DFT results

Task: estimate the DFT-r2SCAN result for bcc indium metal.
Answer: lattice constant a 3.766 Å, theoretical density 7.138 g/cm3, average nearest-neighbour interatomic distance 3.262 Å and average distance from In to its 8 nearest neighbors 3.262 Å
As measured, In (face-centred tetragonal, I4/mmm) has a density of 7.3 g/cm³ (293.2 K).

Task: estimate the DFT-r2SCAN result for YAgSeTe [Cmm2, no. 35].
Answer: lattice constant a 9.458 Å, lattice constant b 10.37 Å and c-axis length 4.423 Å

Task: estimate the DFT-r2SCAN result for ordered In0.8Al0.2As0.8Sb0.2 [I-4m2, no. 119].
Answer: lattice constant a 4.321 Å and c-axis length 30.52 Å

Task: estimate the DFT-r2SCAN result for YBiO2F2 [P-4m2, no. 115].
Answer: lattice constant a 3.887 Å and c-axis length 5.582 Å

Q: What does DFT-r2SCAN give for IrCo2Ga [F-43m, no. 216]?
A: The lattice constant a is 5.855 Å, the theoretical density is 12.57 g/cm3, the average nearest-neighbour interatomic distance is 2.535 Å and the smallest interatomic separation is 2.535 Å.

Q: What does DFT-r2SCAN give for the Ti(Sc) defect in Mg2ScPd [Cmcm, no. 63] (1 in 6)?
A: The lattice constant a is 3.601 Å, the lattice constant b is 10.23 Å, the c-axis length is 8.638 Å, the average nearest-neighbor distance at the 13-coordinate dopant site is 3.137 Å and the relative change in volume per atom is -1.248 %.

Task: estimate the DFT-r2SCAN result for TaFeRhZn [F-43m, no. 216].
Answer: lattice constant a 6.020 Å, theoretical density 12.33 g/cm3, average nearest-neighbour interatomic distance 2.607 Å and smallest interatomic separation 2.607 Å

Q: What does DFT-r2SCAN give for Pd10AgAu [P4/mmm]?
A: The lattice constant a is 2.780 Å, the c-axis length is 11.89 Å, the theoretical density is 12.38 g/cm3, the average nearest-neighbour interatomic distance is 2.764 Å, the average distance from Au to its 12 nearest neighbors is 2.825 Å and the average distance from Ag to its 12 nearest neighbors is 2.825 Å.

Q: What does DFT-r2SCAN give for the In(Si) defect in ordered Ge0.5Si0.5O2 [I-4, no. 82] (12.5% In)?
A: The lattice constant a is 5.020 Å, the c-axis length is 7.474 Å, the average nearest-neighbor distance at the 4-coordinate dopant site is 2.019 Å and the relative change in volume per atom is 2.841 %.

Q: What does DFT-r2SCAN give for Rh substituting for Co in V3Co [Pm-3n] (1 in 8)?
A: The lattice constant a is 4.633 Å, the average nearest-neighbor distance at the 12-coordinate dopant site is 2.627 Å and the relative change in volume per atom is 1.149 %.

Q: What does DFT-PBEsol give for Te substituting for Se (3-fold site) in Cr4SbSe8 [R-3m] (1 in 16)?
A: The lattice constant a is 7.171 Å, the c-axis length is 19.73 Å, the average nearest-neighbor distance at the 3-coordinate dopant site is 2.720 Å and the relative change in volume per atom is 0.431 %.

Q: What does DFT-r2SCAN give for the Cd(Cu) defect (site 1 of 3) in Ag5Cu3 [P4mm, no. 99] (1 in 12)?
A: The lattice constant a is 2.891 Å, the c-axis length is 14.73 Å, the average nearest-neighbor distance at the 13-coordinate dopant site is 2.805 Å and the relative change in volume per atom is 1.835 %.

Q: What does DFT-r2SCAN give for the Pd(Sn) defect in stannite-type Cu2HgSnTe4 (1 in 4)?
A: The lattice constant a is 6.236 Å, the c-axis length is 12.17 Å, the average nearest-neighbor distance at the 4-coordinate dopant site is 2.601 Å and the relative change in volume per atom is -2.328 %.

Q: What does DFT-r2SCAN give for La2Au3AgAl4 [C222]?
A: The lattice constant a is 6.279 Å, the lattice constant b is 6.313 Å and the c-axis length is 10.53 Å.

Q: What does DFT-PBEsol give for Al substituting for Si in Fe6CoSi [P4/mmm] (1 in 4)?
A: The lattice constant a is 3.945 Å, the c-axis length is 5.590 Å, the average nearest-neighbor distance at the 8-coordinate dopant site is 2.452 Å and the relative change in volume per atom is 0.872 %.

Task: estimate the DFT-r2SCAN result for Nb3Sb2Te5 [I-43m, no. 217].
Answer: lattice constant a 9.894 Å

Task: estimate the DFT-r2SCAN result for Sc4GaC2Sb [P-6m2, no. 187].
Answer: lattice constant a 3.365 Å and c-axis length 14.37 Å

Q: What does DFT-r2SCAN give for the Al(Co) defect in Ta2Co [I4/mcm, no. 140] (1 in 8)?
A: The lattice constant a is 6.126 Å, the c-axis length is 4.972 Å, the average nearest-neighbor distance at the 10-coordinate dopant site is 2.649 Å and the relative change in volume per atom is 1.673 %.

Task: estimate the DFT-PBEsol result for the Be(Bi) defect in Bi2Si3O9 [P63/m, no. 176] (1 in 4).
Answer: lattice constant a 6.754 Å, c-axis length 9.674 Å, average nearest-neighbor distance at the 3-coordinate dopant site 1.559 Å and relative change in volume per atom -0.657 %

Q: What does DFT-r2SCAN give for Ti2Nb5Mo [I4/mmm, no. 139]?
A: The lattice constant a is 4.599 Å and the c-axis length is 13.18 Å.

Task: estimate the DFT-r2SCAN result for Al substituting for Mg (site 2 of 2) in Mg5Zn3O8 [I4/mmm] (1 in 10).
Answer: lattice constant a 6.015 Å, c-axis length 8.471 Å, average nearest-neighbor distance at the 6-coordinate dopant site 1.954 Å and relative change in volume per atom 1.199 %

Q: What does DFT-r2SCAN give for Ti2VAu [Ama2, no. 40]?
A: The lattice constant a is 5.008 Å, the lattice constant b is 7.075 Å, the c-axis length is 7.046 Å, the theoretical density is 9.143 g/cm3, the average nearest-neighbour interatomic distance is 2.561 Å and the average distance from Au to its 12 nearest neighbors is 2.794 Å.

Task: estimate the DFT-r2SCAN result for the Sb(Se) defect (site 2 of 3) in Zn6S2Se3Te [Cm, no. 8] (1 in 9).
Answer: lattice constant a 13.31 Å, lattice constant b 3.978 Å, c-axis length 11.42 Å, average nearest-neighbor distance at the 4-coordinate dopant site 2.545 Å and relative change in volume per atom 1.226 %

Q: What does DFT-r2SCAN give for PtPd [P-6m2, no. 187]?
A: The lattice constant a is 2.732 Å and the c-axis length is 4.691 Å.